## pavonite (AgBi3S5), (11-1) face
r2SCAN+rVV10 results
surface energy per unit area: 0.50 J/m^2

## Cr3S5Tl (C2/m, No. 12)
HSE06 results
calculated electronic band gap: 1.62 eV

## Sr4In2N (I41/amd), (101) surface
RPBE results
DFT (RPBE) adsorption energy for N*: -0.21 eV

## Al2BaO7Sb2 (R32, No. 155)
r2SCAN+rVV10 results
hole polaron level depth (ε_pol − E_VBM): 2.06 eV
self-trapped hole (STH) binding energy: 0.66 eV

## ordered Sr0.5Ca0.5AlSiN3 (P1, No. 1)
HSE06 results
calculated direct band gap: 4.63 eV
calculated electronic band gap Eg with SOC included: 4.63 eV

## thenardite-type Cd2O4Si
HSE06 results
calculated direct band gap: 3.32 eV
calculated electronic band gap Eg with SOC included: 3.21 eV

## N3SiTi4(10-10) (P63/mmc, No. 194)
learned potential, on a structure that it relaxed and DFT didn't results
CO adsorption energy from a machine learning potential (structure relaxed with that potential, not DFT): -0.89 eV

## GaAl2N3 (Cm)
a search for surface states (r2SCAN) results
remark: may differ on a face or cut of like energy
surface band gap (semilocal DFT): 2.81 eV

## MgCdTi2O6 (R3), neutral O vacancy
r2SCAN results
change in total supercell magnetisation on introducing a vacancy: 0.00 μB

## BeMoOs (Ima2, No. 46)
r2SCAN results
bulk elastic modulus: 295 GPa

## Cd2O5Te (C2/c, No. 15)
HSE06 results
calculated direct band gap: 2.25 eV

## Rb2ZnGeTe4 (I-42m)
HSE06 results
calculated direct band gap: 1.61 eV
calculated electronic band gap Eg with SOC included: 1.05 eV

## AgCdGaS3 (Cm, No. 8)
HSE06 results
calculated electronic band gap: 1.54 eV

## La2Ni3Rh (R-3m)
r2SCAN, harmonic results
lowest optical phonon frequency ω_opt(Γ) in r2SCAN (< 0 if imaginary): 86 cm-1
maximum Γ-point phonon frequency ω_max (r²SCAN, no non-analytic term correction): 226 cm-1
minimum r2SCAN phonon frequency at cell-doubling zone-boundary points (negative if imaginary): 42 cm-1
most negative vibrational frequency with the r2SCAN meta-GGA (0 if all frequencies are real): 0 cm-1
maximum phonon frequency (r2SCAN): 226 cm-1
average phonon frequency ⟨ω⟩ calculated with r2SCAN: 128 cm-1

## BeCd3S4 (I-42m, No. 121), Cd-site Pb (PbCd)
the study of a defect (r2SCAN, against HSE06's band edges) results
ΔEf of the defect at midgap under optimal growth conditions for its formation: 0.72 eV
mid-gap defect formation energy minimised over sites and allowed chemical potentials: 0.72 eV

## Ag6Pt (R-3m, No. 166)
r2SCAN results
magnetization M: 0.00 μB/atom